DFT results

At the PBE+D3(BJ) level, a neutral vacancy on the selenium sublattice (V_Se) (site 2 of 4) in ordered InSe0.5S0.5 (No. 1) (supercell size: 32 atoms) shows an average outward displacement of the defect's nearest neighbors of -0.303 angstrom and a maximum change in position of a host atom of 0.394 angstrom.
At the GGA-PBEsol level, a neutral vacancy on the gallium sublattice (V_Ga) (site 4 of 4) in ordered Ga0.5Al0.5N (No. 6) (supercell size: 32 atoms) shows an average outward displacement of the defect's nearest neighbors of 0.181 angstrom and a maximum change in position of a host atom of 0.207 angstrom.
At the PBE+D3(BJ) level, a neutral Sb vacancy in tetradymite-type Sb2SeTe2 (R-3m) (35-atom cell) shows an average outward displacement of the defect's nearest neighbors of -0.018 angstrom and a maximum change in position of a host atom of 0.097 angstrom.
According to r²SCAN, a neutral Al-on-P antisite (site 1 of 2) in Al5P3As2 (I-4m2) (50-atom cell) has an average outward displacement of the defect's nearest neighbors of 0.170 angstrom and a maximum change in position of a host atom of 0.204 angstrom.
According to GGA-PBEsol, a neutral vacancy on the nitrogen sublattice (V_N) (site 3 of 4) in ordered In0.25Al0.75N (No. 156) (supercell size: 32 atoms) has an average outward displacement of the defect's nearest neighbors of 0.000 angstrom and a maximum change in position of a host atom of 0.070 angstrom.
According to PBE+D3(BJ), a neutral selenium-on-sulfur antisite (Se_S) in MoS2Se2Ti (No. 187) (supercell size: 24 atoms) has an average outward displacement of the defect's nearest neighbors of 0.045 angstrom and a maximum change in position of a host atom of 0.051 angstrom.
At the GGA-PBE level, a neutral vacancy on the nitrogen sublattice (V_N) (site 3 of 5) in indium gallium aluminum nitride In3GaAlN5 (No. 160) (supercell size: 30 atoms) shows an average outward displacement of the defect's nearest neighbors of 0.141 angstrom and a maximum change in position of a host atom of 0.261 angstrom.
According to GGA-PBE, a neutral phosphorus-on-gallium antisite (P_Ga) (next to 1 Ga and 3 P) in ordered GaP0.75As0.25 (No. 166) (supercell size: 32 atoms) has an average outward displacement of the defect's nearest neighbors of -0.001 angstrom and a maximum change in position of a host atom of 0.076 angstrom.
According to GGA-PBEsol, a neutral vacancy on the silicon sublattice (V_Si) in zirconium beryllium silicide ZrBeSi (No. 194) (supercell size: 24 atoms) has an average outward displacement of the defect's nearest neighbors of -0.113 angstrom and a maximum change in position of a host atom of 0.113 angstrom.
According to GGA-PBEsol, a neutral vacancy on the oxygen sublattice (V_O) in scandium oxide Sc2O3 (No. 167) (supercell size: 40 atoms) has an average outward displacement of the defect's nearest neighbors of 0.032 angstrom and a maximum change in position of a host atom of 0.042 angstrom.
According to GGA-PBEsol, a neutral carbon-on-aluminum antisite (C_Al) in zirconium aluminum carbide Zr5Al2C3 (No. 12) (supercell size: 30 atoms) has an average outward displacement of the defect's nearest neighbors of -0.039 angstrom and a maximum change in position of a host atom of 0.176 angstrom.
According to GGA-PBE, a neutral N vacancy in GaScN2 (P-4m2) (32-atom cell) has an average outward displacement of the defect's nearest neighbors of -0.055 angstrom and a maximum change in position of a host atom of 0.134 angstrom.
At the GGA-PBEsol level, a neutral cadmium-on-titanium antisite (Cd_Ti) (site 1 of 2) in magnesium cadmium titanium oxide MgCdTi2O6 (No. 146) (supercell size: 40 atoms) shows an average outward displacement of the defect's nearest neighbors of 0.188 angstrom and a maximum change in position of a host atom of 0.242 angstrom.
At the LDA level, a neutral vacancy on the arsenic sublattice (V_As) (site 2 of 4) in ordered Al0.5Ga0.5As (No. 8) (supercell size: 32 atoms) shows an average outward displacement of the defect's nearest neighbors of -0.164 angstrom and a maximum change in position of a host atom of 0.552 angstrom.
According to GGA-PBE, a neutral vacancy on the phosphorus sublattice (V_P) (site 2 of 2) in In2NP (No. 160) (supercell size: 32 atoms) has an average outward displacement of the defect's nearest neighbors of -0.093 angstrom and a maximum change in position of a host atom of 0.288 angstrom.
At the r²SCAN level, a neutral Ti-on-Nb antisite in Ti2TaNbC4 (R3m) (32-atom cell) shows an average outward displacement of the defect's nearest neighbors of -0.022 angstrom and a maximum change in position of a host atom of 0.024 angstrom.
At the GGA-PBE level, a neutral vacancy on the nitrogen sublattice (V_N) (site 4 of 4) in ordered In0.25Ga0.75N (No. 6) (supercell size: 32 atoms) shows an average outward displacement of the defect's nearest neighbors of -0.068 angstrom and a maximum change in position of a host atom of 0.221 angstrom.
At the GGA-PBEsol level, a neutral vacancy on the oxygen sublattice (V_O) (next to 2 Al, 1 Ga and 1 Mg) in magnesium gallium aluminum oxide MgGaAlO4 (No. 74) (supercell size: 28 atoms) shows an average outward displacement of the defect's nearest neighbors of -0.054 angstrom and a maximum change in position of a host atom of 0.393 angstrom.
According to GGA-PBE, a neutral vacancy on the indium sublattice (V_In) in indium gallium aluminum oxide InGa2AlO6 (No. 146) (supercell size: 40 atoms) has an average outward displacement of the defect's nearest neighbors of 0.115 angstrom and a maximum change in position of a host atom of 0.372 angstrom.
At the PBE+D3(BJ) level, a neutral vacancy on the hafnium sublattice (V_Hf) (site 2 of 2) in hafnium zirconium titanium sulfide Hf4ZrTi3S16 (No. 164) (supercell size: 24 atoms) shows an average outward displacement of the defect's nearest neighbors of -0.015 angstrom and a maximum change in position of a host atom of 0.035 angstrom.
According to GGA-PBE, a neutral vacancy on the magnesium sublattice (V_Mg) in MgS2Se2Zn3 (No. 156) (supercell size: 32 atoms) has an average outward displacement of the defect's nearest neighbors of -0.170 angstrom and a maximum change in position of a host atom of 0.179 angstrom.
According to GGA-PBE, a neutral vacancy on the indium sublattice (V_In) in AlAsInSb (No. 25) (supercell size: 32 atoms) has an average outward displacement of the defect's nearest neighbors of -0.364 angstrom and a maximum change in position of a host atom of 0.536 angstrom.
At the GGA-PBEsol level, a neutral vacancy on the silicon sublattice (V_Si) (3-fold site) in CGeSi (No. 156) (supercell size: 24 atoms) shows an average outward displacement of the defect's nearest neighbors of 0.021 angstrom and a maximum change in position of a host atom of 1.926 angstrom.
According to GGA-PBE, a neutral Cd vacancy (site 5 of 6) in Cd6SSe5 (P3m1) (36-atom cell) has an average outward displacement of the defect's nearest neighbors of -0.123 angstrom and a maximum change in position of a host atom of 0.155 angstrom.